[PET-OMAD-S+D3(BJ) (machine-learned potential)] trigonal ordered W₀.₅Mo₀.₅Se₁.₅Te₀.₅ (P3m1), biaxial ε_∥ = -2.4%, (0001) plane: mean atomic volume = 19 Å³ per atom